Formula  Space group  Functional  Net magnetic moment [μB per atom]
NiFe(CN2)2  P-6m2  r2SCAN+rVV10  0.0
KInI4  I-4  DFT-r2SCAN  0.0